r2SCAN+U run on YFe2O4 (space group C2/m) finished: maximum sphere-projected spin moment = 3.62 Bohr magnetons
r2SCAN+U run on trigonal K4MnMo4O15 (space group #147) finished: maximum sphere-projected spin moment = 4.19 Bohr magnetons